Calculated properties

[r²SCAN ΔSCF on r²SCAN+rVV10 geometries] clean Rh(111) surface, surface Rh atom (bonded to 9 Rh, and to F of the adsorbate; level with the adsorbate-free surface's top heavy atom; one of 5 alike) beside the adsorbed product of the step WF6 → WF5* + F*, adsorbate coverage of 1.01 per nm² (remark: its lab check passed, but had no case like this; the product may have lower forms): core-level Rh 3d5/2 binding energy (from the Fermi level, calibrated to one measured line) = 306.87 eV, core-level Rh 3d5/2 binding-energy shift (relative to the substrate's own line) = -0.35 eV, initial-state part of the Rh 3d5/2 shift (relative to the substrate's own line) = -0.38 eV, final-state (screening) part of the Rh 3d5/2 shift (relative to the substrate's own line) = 0.03 eV
[ωB97M-V on a saddle from the learned potential OrbMol-v2] gas-phase reaction MoH2Cp2 + cyclo[NHSiH2NHSiH2] → MoH(NHSiH2NHSiH3)Cp2, second reactant: a molecular model of a silazane ring of two Si; surface modeled: silicon nitride (remark: not checked against measurements; DFT didn't confirm this saddle; a structure keeps a stray imaginary mode): transition-state electronic energy relative to the separated reactants (singlet path) = 162.1 kJ/mol
[r²SCAN] In-Zn-O in the amorphous phase (In:Zn at. ratio 1:2), Zn atom (bonded to 4 O; to 5 O without the defect; 3.92 Å from the defect) at an O vacancy (charge +2; the missing O was bonded to 2 In and 2 Zn; nearest metals Zn at 1.9 Å, In at 1.9 Å, Zn at 2.0 Å, In at 2.5 Å and Zn at 3.0 Å) (remark: such values missed their lab check; a learned potential made the glass): quadrupole coupling C_Q of ⁶⁷Zn = 26.7 MHz, field-gradient asymmetry η = 0.46
[r²SCAN-D4/SMD//B3LYP-D4] Si–H bond oxidation in SiF3-H by aqueous H2SO5, stepwise oxidation mechanism, with 3 additional explicit waters, etchant as a preformed complex at 1 M (remark: this method missed its lab check): Gibbs energy of the reactant complex relative to the separated reactants (25 °C) = 28.6 kJ/mol, Gibbs energy of the first transition state relative to the separated reactants (Si-O forms and H transfer, 25 °C) = 45.6 kJ/mol, Gibbs energy of the intermediate relative to the separated reactants (adduct, 25 °C) = 39.1 kJ/mol, Gibbs energy of the second transition state relative to the separated reactants (H-O forms, Si-H breaks, O-O breaks and H transfer, 25 °C) = 50.1 kJ/mol, Gibbs energy of the product complex relative to the separated reactants (25 °C) = -429.8 kJ/mol